[HSE] Sc3WO7 in C2221, (110) surface, ending in half a plane of O over 2 O, 2 Sc, 2 Sc, 2 O, 2 O and 2 O, from the bulk band edges: CBM depth below vacuum = 3.52 eV
[r²SCAN] monoclinic ScOF in P2₁/c, (001)-oriented surface, O-terminated, with F beneath, from the bulk band edges: CBM depth below vacuum = 3.01 eV